DFT results

The (211) surface of Heusler Cu2ZrAl (Fm-3m) was studied in r²SCAN, where its work function equals 3.88 eV.